First-principles data

Crystal & Symmetry & System & Theory & Remark & Result \\
\hline
half-monolayer (2×1) phase of O in triply coordinated sites on Mo(110) & - & O atom (in C9H21O3Ti; bonded to C and Ti; one of 2 alike) of reacted Ti(OiPr)4 (split into C9H21O3Ti (on Mo and O) and C3H7O (on Mo)), at a coverage of 0.55/nm² & RPBE ΔSCF on r2SCAN+rVV10 geometries & its lab check passed, but had no case like this; other products may be lower & O 1s binding energy (referenced to the Fermi level, calibrated to one measured line) 530.91 eV \\
amorphous oxide of In and Zn in the atomic ratio 2:1 & - & Zn atom (bonded to 4 O; 2.94 Å from the defect) at an O vacancy holding two H (charge 0; as two H on metals; the missing O was bonded to 1 In and 2 Zn; nearest metals Zn at 2.0 Å, In at 2.1 Å, Zn at 2.3 Å, In at 3.4 Å and In at 3.4 Å) & r2SCAN & not checked against measurements; a learned potential made the glass; with the core hole its sign may differ & initial-state contribution to the Zn 1s binding energy shift from the average over Zn atoms in the defect-free film 0.05 eV; initial-state contribution to the Zn 1s binding energy shift, referenced to the same atom with no defect present -0.30 eV \\
ZrSSe/PtSe$_2$ heterobilayer (ZrSSe on top, ordered Se-Zr-S from the bottom) under interlayer sliding from AbC AcB to AbC BaC stacking & - & atomic planes listed from the bottom, A/B/C for anions, layers strained to share one in-plane unit cell & r2SCAN+rVV10 & not checked against measurements & in-plane lattice parameter a 3.709 Å; biaxial strain ε applied to the PtSe$_2$ layer 0.59 %; in-plane biaxial strain of the ZrSSe (Se-Zr-S, bottom to top) layer -0.65 %; size of the electrostatic potential jump across an isolated ZrSSe layer strained to this lattice 0.059 V; change in the electrostatic potential discontinuity, top-side minus bottom-side vacuum -138.6 mV; reversible 2D polarisation P$_⊥$ (half the absolute change in perpendicular dipole moment per unit area) 0.613 pC/m \\
MgZnSe2 & P-4m2 & Nb on Zn's site, an ordered alloy & r2SCAN+rVV10 & the spin is unsure & μ_Nb in the PAW sphere at defect charge state q = 0 1.97 μ_B \\